Relaxed structures from a DFT study of CH3O adsorbed on Rh(211) precovered with 2.8 CH2CHCH2 per nm²

They can include metastable forms and reference structures, such as a clean host or a free molecule. Learned potentials proposed many of the starting structures, and made any amorphous part.

A slab (C10H18ORh72), relaxed in rev-vdW-DF2 with the first 36 atoms held:
101
Lattice="10.4379 0 0 -2.0876 10.227 0 0 0 25" pbc="T T F"
Rh 9.394 0.852 6
Rh 7.307 2.557 6
Rh 5.219 4.261 6
Rh 3.131 5.966 6
Rh 1.044 7.67 6
Rh -1.044 9.375 6
Rh 3.479 0 6.778
Rh 1.392 1.704 6.778
Rh -0.696 3.409 6.778
Rh 7.654 5.114 6.778
Rh 5.567 6.818 6.778
Rh 3.479 8.523 6.778
Rh 5.915 0.852 7.556
Rh 3.827 2.557 7.556
Rh 1.74 4.261 7.556
Rh -0.348 5.966 7.556
Rh 8.002 7.67 7.556
Rh 5.915 9.375 7.556
Rh 0 0 8.334
Rh 8.35 1.704 8.334
Rh 6.263 3.409 8.334
Rh 4.175 5.114 8.334
Rh 2.088 6.818 8.334
Rh 0 8.523 8.334
Rh 2.436 0.852 9.112
Rh 0.348 2.557 9.112
Rh 8.698 4.261 9.112
Rh 6.611 5.966 9.112
Rh 4.523 7.67 9.112
Rh 2.436 9.375 9.112
Rh 6.959 0 9.89
Rh 4.871 1.704 9.89
Rh 2.783 3.409 9.89
Rh 0.696 5.114 9.89
Rh -1.392 6.818 9.89
Rh 6.959 8.523 9.89
Rh 9.393 0.848 10.634
Rh 7.297 2.551 10.643
Rh 5.206 4.248 10.652
Rh 3.118 5.951 10.656
Rh 1.035 7.656 10.66
Rh -1.047 9.357 10.652
Rh 1.385 1.683 11.407
Rh 9.729 3.394 11.403
Rh 7.635 5.108 11.402
Rh 5.532 6.81 11.435
Rh 3.465 8.503 11.438
Rh 1.395 10.203 11.421
Rh 5.911 0.841 12.229
Rh 3.845 2.553 12.193
Rh 1.749 4.266 12.226
Rh -0.355 5.984 12.201
Rh 8 7.673 12.224
Rh 5.904 9.366 12.17
Rh 0.009 0.003 13.004
Rh 8.354 1.709 13
Rh 6.276 3.413 13.023
Rh 4.179 5.09 13.02
Rh 2.064 6.799 12.987
Rh 0.007 8.532 13.03
Rh 2.428 0.833 13.689
Rh 0.336 2.538 13.699
Rh 8.675 4.232 13.677
Rh 6.604 5.958 13.688
Rh 2.445 9.363 13.808
Rh 4.5 7.608 13.88
Rh 7.008 0.058 14.441
Rh 6.992 8.559 14.437
Rh 4.897 1.707 14.488
Rh 2.74 3.339 14.464
Rh 0.598 5.043 14.477
Rh 8.987 6.791 14.506
H 2.571 6.501 15.535
C 3.18 7.4 15.699
C 2.456 8.66 15.81
H 9.667 1.165 15.885
C 4.549 7.213 16.002
H 1.384 8.556 16.026
O 6.24 9.773 15.978
H 4.913 6.197 16.178
C 5.473 2.296 16.435
H 6.019 3.245 16.373
H 2.945 9.416 16.44
C 3.242 3.522 16.487
C 0.206 5.287 16.536
C -1.121 5.878 16.532
H 5.099 8.005 16.519
C 9.144 0.522 16.619
C 4.054 2.326 16.556
H 3.775 4.474 16.611
C -1.398 7.27 16.582
H 8.474 5.188 16.659
H -0.58 7.976 16.764
H 3.552 1.413 16.893
H 6.022 1.48 16.914
H 0.244 4.263 16.931
H 1.004 5.929 16.936
H 8.061 7.597 16.945
H 2.295 3.48 17.035
H 9.895 0.009 17.245
H 8.51 1.156 17.264

A slab (C10H18ORh72), relaxed in rev-vdW-DF2 with the first 36 atoms held:
101
Lattice="10.4379 0 0 -2.0876 10.227 0 0 0 25" pbc="T T F"
Rh 9.394 0.852 6
Rh 7.307 2.557 6
Rh 5.219 4.261 6
Rh 3.131 5.966 6
Rh 1.044 7.67 6
Rh -1.044 9.375 6
Rh 3.479 0 6.778
Rh 1.392 1.704 6.778
Rh -0.696 3.409 6.778
Rh 7.654 5.114 6.778
Rh 5.567 6.818 6.778
Rh 3.479 8.523 6.778
Rh 5.915 0.852 7.556
Rh 3.827 2.557 7.556
Rh 1.74 4.261 7.556
Rh -0.348 5.966 7.556
Rh 8.002 7.67 7.556
Rh 5.915 9.375 7.556
Rh 0 0 8.334
Rh 8.35 1.704 8.334
Rh 6.263 3.409 8.334
Rh 4.175 5.114 8.334
Rh 2.088 6.818 8.334
Rh 0 8.523 8.334
Rh 2.436 0.852 9.112
Rh 0.348 2.557 9.112
Rh 8.698 4.261 9.112
Rh 6.611 5.966 9.112
Rh 4.523 7.67 9.112
Rh 2.436 9.375 9.112
Rh 6.959 0 9.89
Rh 4.871 1.704 9.89
Rh 2.783 3.409 9.89
Rh 0.696 5.114 9.89
Rh -1.392 6.818 9.89
Rh 6.959 8.523 9.89
Rh 9.387 0.848 10.64
Rh -1.047 9.372 10.637
Rh 7.291 2.546 10.651
Rh 5.202 4.25 10.659
Rh 3.123 5.952 10.657
Rh 1.037 7.652 10.651
Rh 1.383 1.69 11.398
Rh 9.723 3.4 11.402
Rh 7.625 5.101 11.42
Rh 5.552 6.809 11.432
Rh 3.482 8.488 11.437
Rh 1.381 10.205 11.411
Rh 5.926 0.853 12.188
Rh 3.821 2.565 12.248
Rh 1.745 4.263 12.194
Rh -0.36 5.979 12.213
Rh 7.994 7.661 12.165
Rh 5.914 9.367 12.229
Rh -0.002 0.005 13.01
Rh 8.355 1.711 13.014
Rh 6.261 3.405 13.012
Rh 4.156 5.106 12.999
Rh 2.072 6.811 13.015
Rh -0.003 8.515 13.014
Rh 2.42 0.812 13.695
Rh 0.315 2.536 13.674
Rh 8.683 4.268 13.693
Rh 2.421 9.374 13.69
Rh 6.568 5.926 13.79
Rh 4.49 7.653 13.854
Rh 7.019 8.58 14.438
Rh 6.995 0.007 14.475
Rh 4.864 1.67 14.463
Rh 2.681 3.318 14.524
Rh 0.648 5.054 14.461
Rh -1.383 6.801 14.454
H 3.114 6.355 15.746
H 5.191 4.827 15.763
C 5.853 5.701 15.773
C 3.792 7.204 15.835
C 5.184 6.973 15.968
O 8.289 7.951 15.995
H -0.74 9.512 15.991
H 6.442 3.03 16.132
H 8.36 1.437 16.252
C 5.71 2.232 16.3
H 3.358 8.096 16.297
C 7.653 0.609 16.381
H 6.765 5.568 16.369
H 5.783 7.765 16.433
C 6.265 0.92 16.521
H 1.134 2.164 16.473
C 2.104 2.674 16.489
C 0.927 4.92 16.529
C 2.123 4.09 16.579
C -1.32 8.879 16.69
H 2.91 2.088 16.936
H 4.874 2.528 16.943
H 0.003 4.436 16.878
H 3.055 4.571 16.898
H 1.044 5.94 16.919
H 5.958 9.986 16.949
H 5.622 0.179 17.007
H -0.621 8.323 17.338
H 8.483 9.527 17.321

A slab (C10H18ORh72), relaxed in rev-vdW-DF2 with the first 36 atoms held:
101
Lattice="10.4379 0 0 -2.0876 10.227 0 0 0 25" pbc="T T F"
Rh 9.394 0.852 6
Rh 7.307 2.557 6
Rh 5.219 4.261 6
Rh 3.131 5.966 6
Rh 1.044 7.67 6
Rh -1.044 9.375 6
Rh 3.479 0 6.778
Rh 1.392 1.704 6.778
Rh -0.696 3.409 6.778
Rh 7.654 5.114 6.778
Rh 5.567 6.818 6.778
Rh 3.479 8.523 6.778
Rh 5.915 0.852 7.556
Rh 3.827 2.557 7.556
Rh 1.74 4.261 7.556
Rh -0.348 5.966 7.556
Rh 8.002 7.67 7.556
Rh 5.915 9.375 7.556
Rh 0 0 8.334
Rh 8.35 1.704 8.334
Rh 6.263 3.409 8.334
Rh 4.175 5.114 8.334
Rh 2.088 6.818 8.334
Rh 0 8.523 8.334
Rh 2.436 0.852 9.112
Rh 0.348 2.557 9.112
Rh 8.698 4.261 9.112
Rh 6.611 5.966 9.112
Rh 4.523 7.67 9.112
Rh 2.436 9.375 9.112
Rh 6.959 0 9.89
Rh 4.871 1.704 9.89
Rh 2.783 3.409 9.89
Rh 0.696 5.114 9.89
Rh -1.392 6.818 9.89
Rh 6.959 8.523 9.89
Rh 9.385 0.847 10.641
Rh 7.289 2.546 10.65
Rh 3.127 5.962 10.644
Rh -1.051 9.366 10.643
Rh 5.208 4.251 10.656
Rh 1.034 7.655 10.65
Rh 1.375 1.684 11.397
Rh 9.714 3.395 11.4
Rh 7.629 5.111 11.422
Rh 5.551 6.807 11.445
Rh 3.484 8.499 11.442
Rh 1.379 10.21 11.403
Rh 5.904 0.872 12.182
Rh 3.816 2.559 12.236
Rh 1.74 4.262 12.171
Rh -0.344 5.964 12.225
Rh 8.005 7.661 12.191
Rh 5.926 9.371 12.222
Rh 8.344 1.706 13.027
Rh 6.272 3.412 13.01
Rh 4.156 5.101 12.984
Rh 2.074 6.828 12.998
Rh 0.005 8.531 13.016
Rh 8.341 10.22 13.012
Rh 2.404 0.835 13.69
Rh 0.309 2.517 13.672
Rh 8.686 4.261 13.698
Rh 2.423 9.39 13.695
Rh 6.574 5.936 13.802
Rh 4.483 7.654 13.889
Rh 2.721 3.367 14.445
Rh 0.669 5.064 14.439
Rh 6.909 0.026 14.453
Rh 4.838 1.718 14.494
Rh -1.349 6.796 14.493
Rh 7.01 8.561 14.471
H 5.137 4.779 15.725
C 5.806 5.651 15.756
H 3.069 6.264 15.788
C 3.733 7.131 15.846
O 1.783 4.329 16.05
C 5.129 6.921 15.969
H 0.198 8.322 16.045
H -1.756 9.987 16.003
H 6.538 2.886 16.23
C 7.979 9.177 16.238
C 6.09 1.893 16.346
C -0.517 7.527 16.29
H 3.294 8.017 16.315
C 7.017 0.778 16.4
H 6.702 5.484 16.369
H 5.71 7.719 16.448
H 8.066 1.064 16.547
C 8.554 7.879 16.499
C 4.7 1.818 16.627
H 0.482 2.783 16.629
H 4.178 2.726 16.941
H -0.102 6.699 16.872
H 7.165 9.485 16.905
H 4.277 0.883 17.011
H 4.616 10.154 17.027
C 1.133 3.564 17.061
H 7.942 7.176 17.074
H 1.895 3.083 17.699
H 0.52 4.236 17.687

A slab (C10H18ORh72), relaxed in rev-vdW-DF2 with the first 36 atoms held:
101
Lattice="10.4379 0 0 -2.0876 10.227 0 0 0 25" pbc="T T F"
Rh 9.394 0.852 6
Rh 7.307 2.557 6
Rh 5.219 4.261 6
Rh 3.131 5.966 6
Rh 1.044 7.67 6
Rh -1.044 9.375 6
Rh 3.479 0 6.778
Rh 1.392 1.704 6.778
Rh -0.696 3.409 6.778
Rh 7.654 5.114 6.778
Rh 5.567 6.818 6.778
Rh 3.479 8.523 6.778
Rh 5.915 0.852 7.556
Rh 3.827 2.557 7.556
Rh 1.74 4.261 7.556
Rh -0.348 5.966 7.556
Rh 8.002 7.67 7.556
Rh 5.915 9.375 7.556
Rh 0 0 8.334
Rh 8.35 1.704 8.334
Rh 6.263 3.409 8.334
Rh 4.175 5.114 8.334
Rh 2.088 6.818 8.334
Rh 0 8.523 8.334
Rh 2.436 0.852 9.112
Rh 0.348 2.557 9.112
Rh 8.698 4.261 9.112
Rh 6.611 5.966 9.112
Rh 4.523 7.67 9.112
Rh 2.436 9.375 9.112
Rh 6.959 0 9.89
Rh 4.871 1.704 9.89
Rh 2.783 3.409 9.89
Rh 0.696 5.114 9.89
Rh -1.392 6.818 9.89
Rh 6.959 8.523 9.89
Rh 9.387 0.85 10.641
Rh -1.048 9.373 10.637
Rh 7.292 2.545 10.653
Rh 5.203 4.25 10.653
Rh 3.119 5.955 10.658
Rh 1.038 7.652 10.657
Rh 1.379 1.694 11.399
Rh 9.72 3.404 11.402
Rh 7.622 5.101 11.426
Rh 5.546 6.802 11.436
Rh 3.488 8.496 11.436
Rh 1.382 10.207 11.409
Rh 5.929 0.849 12.19
Rh 3.831 2.564 12.219
Rh 1.724 4.28 12.198
Rh -0.353 5.972 12.229
Rh 7.996 7.666 12.165
Rh 5.916 9.369 12.232
Rh 0.002 0.006 13.01
Rh 8.361 1.711 13.02
Rh 6.251 3.393 13.018
Rh 4.149 5.093 12.998
Rh 2.081 6.825 13.021
Rh 0.001 8.526 13.013
Rh 2.42 0.848 13.703
Rh 0.331 2.528 13.679
Rh 8.662 4.257 13.686
Rh 2.415 9.371 13.69
Rh 6.574 5.924 13.783
Rh 4.497 7.654 13.831
Rh 9.041 6.816 14.437
Rh 7.022 8.588 14.441
Rh 6.985 0.016 14.482
Rh 4.83 1.65 14.463
Rh 2.698 3.377 14.481
Rh 0.611 5.038 14.51
H 3.292 6.225 15.712
H 5.336 4.753 15.79
C 5.989 5.632 15.797
C 3.927 7.105 15.819
C 5.32 6.897 15.986
O 8.303 7.963 16
H -0.752 9.549 15.973
H 8.188 1.568 16.294
H 3.458 7.964 16.306
C 7.61 0.643 16.4
C 5.437 1.959 16.442
H 6.919 5.504 16.364
H 6.024 2.886 16.475
C 2.365 3.746 16.529
C -0.03 4.613 16.522
H 5.906 7.698 16.451
C 6.197 0.735 16.552
H -0.432 3.596 16.573
C 1.372 4.812 16.582
C -1.288 8.887 16.679
H 2.008 2.763 16.876
H -0.694 5.392 16.906
H 1.722 5.812 16.861
H 6.049 10.057 16.91
H 4.51 1.998 17.024
H 3.343 4.014 16.951
H 3.579 10.094 16.955
H -0.548 8.329 17.279
H -1.902 9.507 17.356
